Calculated properties

Within DFT-PBEsol, trigonal SnIrBaO₆ (P312, No. 149) (remark: not the ground state) is found to have a volume per atom of 15.6 Å³/atom. monoclinic In₃AlP₃As (Pm, No. 6) was studied in DFT-r2SCAN, where its transverse acoustic velocity v_T in polycrystalline form equals 2.832 km/s and its θ_D^el equals 321.7 K. trigonal TaHfN₂ (P-3m1, No. 164) was studied in optB88-vdW, where its volume per atom equals 11.4 Å³/atom. trigonal Ga₆Se₅S (P3m1, No. 156) was studied in PET-OMAD-S+D3(BJ) (machine-learned potential), where its B_0 equals 39 GPa.